DFT results

* a-SiO2 with 4.1 OH/nm², etch step (*O)2SiF2 + H2O(g) → (*O)SiF2(OH) + *OH (H2O breaking the Si-O back bond; once the site has reacted with 1 HF), site with one Si atom initially bonded to two F (1.57, 1.58 Å) and two O (1.59, 1.61 Å), 1.45 nm² surface cell: ωB97M-V//r²SCAN+rVV10 with a CCSD(T) cluster correction (remark: r2SCAN+rVV10 missed its lab check on barriers; one patch of a glass that a learned potential made; one site of one small amorphous model; the surface is metastable, as it has a lower form) forward activation barrier starting from the adsorbed reactant 1.43 eV, TS energy relative to separated reactants 0.77 eV, transition-state energy relative to the final state, E_TS − E_FS 0.86 eV
* β-Si3N4(0001) with 6.0 NH2 and 6.0 NH per nm², reaction N-H* + N-Hf(NMe2)3* → (N)2Hf(NMe2)2* + HNMe2 (later ligand exchange; following N-H* + Hf(NMe2)4 → N-Hf(NMe2)3* + HNMe2; the grafted Hf is bonded to one NH and one NH2 of the surface), 1.50 nm² cell: r²SCAN+rVV10 (remark: this method missed its lab check on barriers) forward activation energy 0.65 eV, backward barrier from the adsorbed products 0.66 eV, energetic span δE, max(E_j − E_i) with state j after state i, desorption included 0.79 eV
* hydroxylated alpha-Al2O3 (0001) surface with 15.3 bridging OH groups per square nanometre, reaction O-SiMe3* + TiCl4 → O-TiCl3* + SiMe3Cl (inhibitor's displacement; following O-H* + SiMe3(NMe2) → O-SiMe3* + HNMe2; the grafted Si is bonded to one O of the surface), surface cell area 1.37 nm²: rev-vdW-DF2//r²SCAN+rVV10 (remark: not checked against measurements; other bonds change too) surface reaction barrier from the adsorbed reactant, E_act 1.04 eV, transition state energy with respect to the isolated reactants 0.51 eV, backward barrier from the adsorbed products 0.75 eV, energetic span δE, max(E_j − E_i) with state j after state i, desorption included 1.04 eV
* H-covered Si(001)-2×1 with rebonded SB steps, reaction SnH4(g) + H* → SnH3* + H2(g) (exchange with a surface group; the two bonds swap partners) at a surface Si atom that is rebonded to a step, 4.73 nm² cell: HSE06-D3(BJ)//r²SCAN+rVV10 with a ωB97M-V cluster correction (remark: not checked against measurements; a lower path may exist) surface reaction barrier from the adsorbed reactant, E_act 2.55 eV, transition state energy with respect to the isolated reactants 2.20 eV, backward barrier from the adsorbed products 2.70 eV, energetic span δE, max(E_j − E_i) with state j after state i, desorption included 2.55 eV